Task: estimate the B3LYP-D4/C-PCM result for Al(OH)F(H<sub>2</sub>O)-OAl(OH)<sub>2</sub>(H<sub>2</sub>O)(aq) (starting species, no attack yet on the dash-marked bond).
Answer: Al–O distance to the leaving group 1.831 Å